Calculated properties

1. Pt4GaSn (P4/mmm): r2SCAN directionally averaged bare plasma frequency 7.621 eV, intraband plasma energy for polarisation parallel to the basal plane 7.488 eV, Drude plasma energy ħω_p along the c axis 7.879 eV, mean ρ0 × λ over crystal directions 9.550 10⁻¹⁶ Ω m², (ρλ)_ab 9.706 10⁻¹⁶ Ω m², ρλ figure of merit for c-axis transport 9.252 10⁻¹⁶ Ω m²